Crystal & Symmetry & System & Method & Theoretical band gap [eV] & measured \\
\hline
AlGeTe3 & Cmc2_1, #36 & two-dimensional (2D) nanosheet, layer count 1 & hybrid DFT (HSE06) & 0.00 & - \\
CdO & Pm-3n, #223 & (111) facet, 3.6 Å thick & DFT (r2SCAN) & 1.97 & bulk CdO (phase not stated): optical gap 2.1 eV (table mostly from optical gaps) \\
Ta3Zr2Ge4 & P2_1/c, #14 & (010) facet, 6.9 Å thick & HSEsol & 0.00 & - \\
GaSrBa2 & P4/mmm, #123 & (110) facet, 8.7 Å thick & hybrid DFT (HSE06) & 0.00 & - \\
BiLuO3 & R3c, #161 & (11-20) facet, 5.9 Å thick & HISS & 4.80 & - \\
SnSc2GeSb2Te8 & Pm, #6 & - & GW (G0W0@r2SCAN) & 0.65 & - \\
AuScBa & P4/nmm, #129 & (100) facet, 12.0 Å thick & AM05 & 0.00 & - \\
NiCuSbS3 & P2_12_12_1, #19 & - & SOGGA & 0.39 & - \\
TiMoC & I41md & - & hybrid DFT (HSE06) & 0.00 & - \\
Zn2SrK2S4 & C2/m, #12 & - & hybrid DFT (HSE06) & 3.19 & - \\
Pb4CaS5 & Immm, #71 & (010) facet, 8.8 Å thick & hybrid DFT (HSE06) & 1.73 & - \\
Cs3H2F & Immm & (001) surface, 6.5 Å film & HISS+SOC & 2.96 & - \\